Calculated properties

[r2SCAN+rVV10] orthorhombic GeS [Pnma]: net magnetization = 0.00 Bohr magnetons per atom
[r²SCAN] LiBi₄Nb₃O₁₄ [C2/c]: net magnetization = 0.00 Bohr magnetons per atom
[r²SCAN] RhPdAs [P4/nmm]: net magnetization = 0.00 Bohr magnetons per atom
[r2SCAN+U] In₃VO₆ [R3̄] (remark: the magnetic order is undecided): net magnetization = 0.20 Bohr magnetons per atom
[r²SCAN] RbLiMoO₄ [Cc]: net magnetization = 0.00 Bohr magnetons per atom
[r²SCAN] Mn3SnGe2 [P6/mmm]: net magnetization = 0.00 Bohr magnetons per atom
[r2SCAN+rVV10] Ba₂IrO₅ [Pnma]: net magnetization = 0.00 Bohr magnetons per atom
[r²SCAN] Y2MnIr3 [P63/mmc]: net magnetization = 0.00 Bohr magnetons per atom